DFT results

Calculations on SrMgZn₃O₅ in Cm, No. 8 with DFT-PBEsol yield a volume of 11.3 Å³ per atom.
With DFT-PBEsol, we obtain for LaRhSn₃ in I4mm, No. 107 a volume of 24.5 Å³ per atom.